1. tetragonal YCoAl5 [P4/mmm], spin-orbit: if heavy: phonons alone in r2SCAN, at 300 K resistivity due to electron-phonon scattering at 300 K 9.97 uOhm cm, electron mean free path λ at 300 K (r2SCAN, with any SOC correction) 18.7 nm